Computed values

Q: What does PBEsol give for Fe₅Mn₃Nb₈ (Pm3̄m)?
A: The aggregate shear-wave velocity VS is 2.780 km/s and the Debye temperature from elastic constants is 387.7 K.

Q: What does r2SCAN give for Ti4NbW3Cu4 (I4mm)?
A: The aggregate shear-wave velocity VS is 2.585 km/s and the Debye temperature from elastic constants is 351.8 K.

Q: What does PBEsol give for CrRh₂ (I4₁/amd)?
A: The aggregate shear-wave velocity VS is 3.808 km/s and the Debye temperature from elastic constants is 535.2 K.

Q: What does PET-OMat-S (machine-learned potential) give for ordered BaMg₀.₂₅Cd₀.₇₅ (Im3̄m)?
A: The aggregate shear-wave velocity VS is 1.596 km/s and the Debye temperature from elastic constants is 154.2 K.

Task: estimate the PET-OMat-S (machine-learned potential) result for AgAl₄IrNiPt (Amm2).
Answer: aggregate shear-wave velocity VS 1.958 km/s and Debye temperature from elastic constants 271.4 K

Task: estimate the PET-OMAD-S (machine-learned potential) result for AuPt₂Zn (C2/c).
Answer: aggregate shear-wave velocity VS 1.454 km/s and Debye temperature from elastic constants 198.6 K

Task: estimate the r2SCAN result for CoNi₄ (I4/m).
Answer: aggregate shear-wave velocity VS 3.296 km/s and Debye temperature from elastic constants 499.9 K

Q: What does PBEsol give for CaBi2O4 (Fdd2)?
A: The aggregate shear-wave velocity VS is 1.956 km/s and the Debye temperature from elastic constants is 259.1 K.

Task: estimate the PBEsol result for As₂In₅N₂P (Imm2).
Answer: aggregate shear-wave velocity VS 2.329 km/s and Debye temperature from elastic constants 278.2 K

Q: What does PBEsol give for MgZn3Ag2F10 (Cm)?
A: The aggregate shear-wave velocity VS is 2.007 km/s and the Debye temperature from elastic constants is 287.9 K.

Task: estimate the r2SCAN result for Mg2Cd2HgSeTe4 (C2).
Answer: aggregate shear-wave velocity VS 1.638 km/s and Debye temperature from elastic constants 170.6 K

Q: What does MEAM (force field) give for CoFe₆Mn₂ (R3̄)?
A: The aggregate shear-wave velocity VS is 3.128 km/s and the Debye temperature from elastic constants is 457.3 K.

Task: estimate the PBEsol result for AsBi₃Na₄Rb₈ (Imm2).
Answer: aggregate shear-wave velocity VS 1.410 km/s and Debye temperature from elastic constants 135.7 K

Task: estimate the SevenNet-0 (machine-learned potential) result for Co₃Fe₂MnNi₄ (Pmm2).
Answer: aggregate shear-wave velocity VS 2.664 km/s and Debye temperature from elastic constants 403.6 K

Task: estimate the PET-OMAD-S (machine-learned potential) result for GeInLa₆Pb (P6̄).
Answer: aggregate shear-wave velocity VS 1.091 km/s and Debye temperature from elastic constants 116.6 K

Task: estimate the PBEsol result for Fe₃InSn₂ (Cmmm) (remark: not the ground state).
Answer: aggregate shear-wave velocity VS 2.857 km/s and Debye temperature from elastic constants 366.7 K

Q: What does PET-OMat-S (machine-learned potential) give for Al₁₂Hf₄ScZr₃ (P1)?
A: The aggregate shear-wave velocity VS is 3.332 km/s and the Debye temperature from elastic constants is 415.2 K.

Q: What does PBEsol give for Co₃RhRu₂ (P3m1)?
A: The aggregate shear-wave velocity VS is 3.581 km/s and the Debye temperature from elastic constants is 517.4 K.

Task: estimate the PET-OMat-S (machine-learned potential) result for B₈OsPu₂Ru (Amm2) (remark: not the ground state).
Answer: aggregate shear-wave velocity VS 3.853 km/s and Debye temperature from elastic constants 582.7 K

Q: What does r2SCAN give for ordered MoAs₀.₂₅P₀.₇₅ (Pm)?
A: The aggregate shear-wave velocity VS is 3.814 km/s and the Debye temperature from elastic constants is 512.1 K.

Q: What does r2SCAN give for CHf₆N (P312)?
A: The aggregate shear-wave velocity VS is 2.559 km/s and the Debye temperature from elastic constants is 325.7 K.

Q: What does EAM (force field) give for CoFe₁₂NiPt₂ (I4/mmm)?
A: The aggregate shear-wave velocity VS is 2.777 km/s and the Debye temperature from elastic constants is 410.1 K.

Q: What does MACE-MPA-0 (machine-learned potential) give for Ta3NbCo8Al4 (Pm-3m)?
A: The aggregate shear-wave velocity VS is 2.677 km/s and the Debye temperature from elastic constants is 382.5 K.

Q: What does PET-MAD-S 1.6 (machine-learned potential) give for CaPdSnGe (Cmc21)?
A: The aggregate shear-wave velocity VS is 2.148 km/s and the Debye temperature from elastic constants is 258.8 K.